DFT results

TaPt5Cu2 (space group #139) by DFT (r2SCAN) → d_NN(Pt–Cu) 2.63 Å, nearest-neighbour Pt–Pt distance 2.76 Å, d_NN(Ta–Pt) 2.76 Å
Na2CuCl4 (space group C2/m) by DFT (r2SCAN) → conduction-band density-of-states effective mass 11 mₑ, CB effective density of states at room temperature 9.2e+20 cm⁻³, CB1–CB2 separation within the CBM spin channel 3.80 eV, valence-band hole effective mass 8.2 mₑ, DOS effective mass m*_DOS (holes) 6.3 mₑ, valence band effective density of states N_v at room temperature 3.9e+20 cm⁻³